| compound | space group | system | functional | remark | substitution energy [eV] |
|---|---|---|---|---|---|
| β-trisilicon tetranitride | - | cerium substitutional on silicon, substituted fraction x = 1/12 | TPSS | doubtful: it includes the strain energy of another functional's geometry | 3.26 |
| MoSSe | #164 | antimony substitutional on molybdenum, at a (0001) biaxial strain of -3% (ordered structure's axes), site fraction 1/8 | PET-OMat-S+D3(BJ) (machine-learned potential) | - | 5.51 |
| silicon dioxide | #1 | nitrogen substitutional on oxygen (site 1 of 8), substituted fraction x = 1/16 | SevenNet-0 (machine-learned potential) | - | 5.33 |
| La3Co4Sn13 | Pm-3n | In substituting for Sn (12-fold site), 1 in 26 | DFT (PBE) | doubtful: it includes the strain energy of another functional's geometry | 0.01 |